First-principles data

cubic Y2O3 [Ia-3], vanadium (V, which isn't a vacancy) on Y's site, on the 24d site with 6 O neighbours at a mean 2.28 Å | r2SCAN meta-GGA | V local moment for q = -1 (PAW sphere) 2.58 Bohr magnetons
3C-silicon carbide [F-43m, No. 216], vanadium on the C site | r2SCAN meta-GGA | V local moment for q = 0 (PAW sphere) 1.62 Bohr magnetons